{"compound": "Zr₃RhPdAuZn₃", "space_group": "P6̄, hexagonal", "method": "r²SCAN", "optical absorption per unit volume of a small spherical particle in water between 400 and 700 nm [μm²/μm³]": 14, "optical absorption per unit volume of a small spherical particle in water between 700 and 1350 nm [μm²/μm³]": 5.2}
{"compound": "inverse Heusler TiFe₂Co", "method": "r²SCAN", "optical absorption per unit volume of a small spherical particle in water between 400 and 700 nm [μm²/μm³]": 11, "optical absorption per unit volume of a small spherical particle in water between 700 and 1350 nm [μm²/μm³]": 4.6}
{"compound": "La₃In₂Ge", "space_group": "P3̄m1, trigonal", "method": "r²SCAN", "optical absorption per unit volume of a small spherical particle in water between 400 and 700 nm [μm²/μm³]": 17, "optical absorption per unit volume of a small spherical particle in water between 700 and 1350 nm [μm²/μm³]": 3.9}
{"compound": "Ca₂IrGa", "space_group": "R3m, rhombohedral", "method": "r2SCAN+rVV10", "optical absorption per unit volume of a small spherical particle in water between 400 and 700 nm [μm²/μm³]": 25, "optical absorption per unit volume of a small spherical particle in water between 700 and 1350 nm [μm²/μm³]": 13}
{"compound": "Pd₅Pt₂Zn₄", "space_group": "C2/m, monoclinic", "method": "r²SCAN", "optical absorption per unit volume of a small spherical particle in water between 400 and 700 nm [μm²/μm³]": 20, "optical absorption per unit volume of a small spherical particle in water between 700 and 1350 nm [μm²/μm³]": 4.7}
{"compound": "AuAs", "space_group": "P4₂/mmc, tetragonal", "method": "r²SCAN", "optical absorption per unit volume of a small spherical particle in water between 400 and 700 nm [μm²/μm³]": 21, "optical absorption per unit volume of a small spherical particle in water between 700 and 1350 nm [μm²/μm³]": 4.3}
{"compound": "MnRh₃Al₂", "space_group": "P3̄m1, trigonal", "method": "r²SCAN", "optical absorption per unit volume of a small spherical particle in water between 400 and 700 nm [μm²/μm³]": 15, "optical absorption per unit volume of a small spherical particle in water between 700 and 1350 nm [μm²/μm³]": 6.1}
{"compound": "ordered CoGa₀.₂₅Al₀.₇₅", "space_group": "Pmmm, orthorhombic", "method": "r²SCAN", "optical absorption per unit volume of a small spherical particle in water between 400 and 700 nm [μm²/μm³]": 18, "optical absorption per unit volume of a small spherical particle in water between 700 and 1350 nm [μm²/μm³]": 6.0}
{"compound": "Zr₂CrB₆", "space_group": "P6/mmm, hexagonal", "method": "r²SCAN", "optical absorption per unit volume of a small spherical particle in water between 400 and 700 nm [μm²/μm³]": 13, "optical absorption per unit volume of a small spherical particle in water between 700 and 1350 nm [μm²/μm³]": 6.1}
{"compound": "Sr₂Mg₂Cu", "space_group": "C2/c, monoclinic", "method": "r²SCAN", "optical absorption per unit volume of a small spherical particle in water between 400 and 700 nm [μm²/μm³]": 37, "optical absorption per unit volume of a small spherical particle in water between 700 and 1350 nm [μm²/μm³]": 4.8}
{"compound": "Sc₈GeAs₃Se₄", "space_group": "R3̄m, rhombohedral", "method": "r²SCAN", "optical absorption per unit volume of a small spherical particle in water between 400 and 700 nm [μm²/μm³]": 14, "optical absorption per unit volume of a small spherical particle in water between 700 and 1350 nm [μm²/μm³]": 12}
{"compound": "SrRhPdSn2", "space_group": "P4/nmm", "method": "r²SCAN", "optical absorption per unit volume of a small spherical particle in water between 400 and 700 nm [μm²/μm³]": 33, "optical absorption per unit volume of a small spherical particle in water between 700 and 1350 nm [μm²/μm³]": 5.2}